Computed values

LaHBr2 [P63/mmc]
functional: r2SCAN+rVV10
remark: doubtful: it includes the strain energy of another functional's geometry
ΔE_f: -2.00 eV per atom

Te₂AsPS [C2/m]
functional: SCAN+rVV10
ΔE_f: 0.04 eV per atom

Ag₂HgSI₂ [Cmc2₁]
functional: DFT-r2SCAN
ΔE_f: -0.37 eV per atom

Ti₄SiC₂Sb [P6̄m2]
functional: vdW-DF
remark: doubtful: it includes the strain energy of another functional's geometry
ΔE_f: -0.71 eV per atom